Ca2CdO3 in C2/m
functional: HSE06 hybrid DFT
calculated minimum vertical gap between the valence and conduction bands: 4.27 eV